DFT results

We ran DFT-PBEsol on Ni$_2$Pt$_2$Al [C2/m, no. 12] and found that its lowest optical-branch frequency at the BZ center (negative for an imaginary mode) is 113.9 1/cm. We ran PBEsol+DMFT on NiGe$_2$ [Fm$\bar{3}$m, no. 225] and found that its max. long-lived d moment (PM state) is 0.042 Bohr magnetons, its largest instantaneous d-shell magnetic moment is 0.985 Bohr magnetons and its quasiparticle mass enhancement is 1.103. We ran DFT-HSE06 on LiBa$_4$AgC$_2$O$_{10}$ [I$\bar{4}$2m, no. 121] and found that its computed minimum direct band gap is 3.398 eV, its G$_{VRH}$ is 29.29 GPa, its Young's modulus E in the Hill approximation is 76.99 GPa, its single-crystal elastic constant C11 is 138.9 GPa, its single-crystal elastic constant C12 is 38.89 GPa and its single-crystal elastic constant C13 is 41.72 GPa. When ScPtCd [I4mm, no. 107] is calculated with DFT-r2SCAN, the enthalpy of formation is -0.86 eV/atom. When HfNi$_6$Al [P$\bar{6}$m2, no. 187] (on the lattice of HfNi6Sn) is calculated with r²SCAN+rVV10, the computed E$_{gap}$ is 0.00 eV. When Sr$_2$AlNbO$_6$ [Fm$\bar{3}$m, no. 225] (+0.8% uniaxial strain along [110]) is calculated with DFT-r2SCAN, the strain energy per atom is 0.691 meV atom⁻¹ and the uniaxial stress σ (positive in tension) is 2.333 GPa. When W$_2$CuAl [Pmmm, no. 47] is calculated with DFT-r2SCAN, the DOS near E$_F$ (about ±0.2 eV) is 0.447 states/eV per atom, the ħω_p (directional average) is 5.659 eV and the ⟨ρλ⟩ (orientational average) is 10.40 10⁻¹⁶ Ω m². When CaMgAg$_4$Se$_8$ [I$\bar{4}$, no. 82] is calculated with DFT (LDA) (remark: doubtful: the average over energy may be far from the value at the Fermi level itself, and can even change the other way), the DOS near E$_F$ (about ±0.4 eV) is 0.307 states/eV per atom. When SrMgSe$_2$ [R$\bar{3}$m, no. 166] is calculated with DFT-HSE06, the computed E$_{gap}$ is 3.20 eV. We ran vdW-DF2 on hexagonal close-packed Al (+0.8% uniaxial strain along [0001]) and found that its DOS near E$_F$ (about ±0.2 eV) is 0.428 states/eV per atom, its average Fermi velocity is 15.33 10⁵ m/s, its strain energy per atom is 0.170 meV atom⁻¹ and its uniaxial stress σ (positive in tension) is 0.513 GPa. When Cs$_2$PdH$_6$ [Fm$\bar{3}$m, no. 225] is calculated with DFT (LDA), the G$_{VRH}$ is 5.51 GPa, the Young's modulus E in the Hill approximation is 14.85 GPa, the single-crystal elastic constant C11 is 23.10 GPa, the single-crystal elastic constant C12 is 12.76 GPa and the single-crystal elastic constant C44 is 5.75 GPa. We ran WC on Ga$_2$AlPSb$_2$ [P3m1, no. 156] (+2% biaxial strain in the (10-10) plane) and found that its DOS near E$_F$ (about ±0.2 eV) is 0.042 states/eV per atom.